Simulation summary

| Formula | Case | Functional | Result |
|---|---|---|---|
| [Fe(CH2N5)(CH3N5)(OH)2(H2O)2]⁰(aq) | octahedral, sextet, ligand bound by 2 ring N, protonated at ring N; ligand, in any protonation state: 5-aminotetrazolate | B3LYP-D4/C-PCM with no outer waters | shortest bond length from Fe to the ligand's ring N 2.113 Å; longest bond length from Fe to the ligand's ring N 2.154 Å; shortest bond length from Fe to hydroxide 1.890 Å; longest bond length from Fe to hydroxide 1.906 Å; shortest bond length from Fe to water 2.223 Å; longest bond length from Fe to water 2.280 Å |
| Fe(C2H3N3)2(H2O)4²⁺ (aq) | octahedral, quintet, ligand bound by 2 ring N, protonated at ring N ×2; ligand, in any protonation state: 1,2,4-triazole | B3LYP-D4/C-PCM with no outer waters | shortest bond length from Fe to the ligand's ring N 2.147 Å; longest bond length from Fe to the ligand's ring N 2.152 Å; shortest bond length from Fe to water 2.172 Å; longest bond length from Fe to water 2.206 Å |